First-principles data

hcp yttrium, (11-20) surface, 9.0 Å thick layer | PBEsol | E_surf: 1.1 J m-2
cubic dimagnesium germanide, (111) surface, 3.7 Å thick layer | WC | electron affinity: 2.9 eV
ZnGeCl6, 2D sheet | PBE | ionisation energy: 7.8 eV
CdCO3 [Pnma] | PBE | ΔEf: -1.3 eV/atom; vs experimental value: CdCO3 (R-3c): formation enthalpy -750.6 kJ/mol
Hf2TiVO8 [Cm, No. 8] | SevenNet-0 (machine-learned potential) | shear modulus (VRH average): 47.67 GPa | isotropic Young's modulus in the Voigt–Reuss–Hill (VRH) scheme: 129.6 GPa | highest Γ-point phonon frequency of the simulation cell: 797.1 cm-1 | mixing enthalpy with respect to Cm Ti3VO8 and Cm Hf3VO8: 19.42 meV/atom | Poisson's ratio (Hill): 0.359 | longitudinal sound velocity vl (polycrystalline): 6.023 km s⁻¹
Ga4AlAs4Sb [Cm] | SevenNet-l3i5 (machine-learned potential) | V/N: 25 Å³/atom
TiSi [Cmmm], (100) surface, 7.3 Å film | vdW-DF-cx | DOS near EF (about ±0.2 eV): 0.707 states/eV per atom
Ba3AlAs3 [Cmce, No. 64], neutral missing As atom (next to 2 Al), 28-atom supercell | r2SCAN (remark: doubtful: the moment doesn't fit the electron count, so bands are partly filled on this k-mesh) | net magnetic moment of the simulation cell (spin only): 0.667 Bohr magnetons | max. atomic spin moment ms: 0.030 Bohr magnetons
La8Sn5Pb [I-4] | PBEsol | V/N: 32 Å³/atom
Cd2HfSiO6 [Cm, No. 8] | PBE | ΔEf: -2.1 eV/atom
stishovite (silicon dioxide) [P42/mnm, No. 136], Ag substituting for Si, 1 out of 8 | r2SCAN | lattice parameter a: 4.254 angstrom | lattice parameter c: 2.739 angstrom | average distance from the dopant site to its 6 nearest neighbors: 1.986 angstrom | ΔV/V (per-atom volumes): 5.989 %
1T-tin(IV) selenide [P-3m1, No. 164], Ge substituting for Sn, 1 out of 9 | PBE (remark: doubtful: it includes the strain energy of another functional's geometry) | substitutional energy: 0.8 eV
CuAl3 [P4/mmm], (110) surface, 3.9 Å film | SevenNet-0 (machine-learned potential) | E_surf: 0.9 J m-2
AgCuIn4 [I422, No. 97], (100) surface, 13.5 Å thick layer | MACE-MPA-0 (machine-learned potential) | E_surf: 0.5 J m-2
ZrNb3Si2C6 [P3m1, No. 156] | r2SCAN | DOS near EF (about ±0.4 eV): 0.257 states/eV per atom
FePdNi2 [P4/mmm, No. 123], neutral Ni-on-Pd antisite, 32-atom supercell | r2SCAN | average outward displacement of the defect's nearest neighbors: -0.048 angstrom | maximum host-atom displacement: 0.053 angstrom
Ga2Al4PAs5 [P3m1, No. 156], neutral missing As atom (site 2 of 5), 36 atoms per supercell, pure elements as reference | PBE (remark: doubtful: it includes the strain energy of another functional's geometry) | formation enthalpy: 2.8 eV
TiWN [Cm, No. 8] | PET-MAD-S 1.6 (machine-learned potential) | shear modulus (VRH average): 109.8 GPa | isotropic Young's modulus in the Voigt–Reuss–Hill (VRH) scheme: 288.6 GPa | Poisson's ratio (Hill): 0.314
NiFe, thin (101)-oriented layer, ~10 Å thick ({111} of the parent cubic lattice), outermost Fe replaced by Ru | PBEsol | DOS near EF (about ±0.2 eV): 1.220 states/eV per atom | spin polarization near the Fermi level: -14.94 % | max. atomic spin moment ms: 2.561 Bohr magnetons
BN [P-6m2] | PET-MAD-S 1.6 (machine-learned potential) (remark: doubtful: it includes the strain energy of another functional's geometry) | ΔEf: -1.4 eV/atom; vs experimental value: BN (hexagonal, P63/mmc): formation enthalpy -60.2 kcal/mol (298 K, fluorine combustion calorimetry)
Bi2Sb2SeTe5, neutral missing Te atom (next to 2 Bi and 1 Sb) in a sheet, 20-atom supercell | WC | calculated width of the largest electronic gap close to EF: 0.339 eV | calculated electronic gap between occupied and empty levels: 0.339 eV
InAlN2 [P3m1], (11-20) surface, 6.6 Å film | PBE+D4 | ionisation energy: 5.5 eV
rhombohedral antimony(III) iodide, As substituting for Sb, 1 out of 8 | r2SCAN+D3(BJ) | substitutional energy: 0.8 eV
TiSeTe [P3m1, No. 156], 2D sheet, 3-layer-thick film | LDA | DOS near EF (about ±0.2 eV): 0.436 states/eV per atom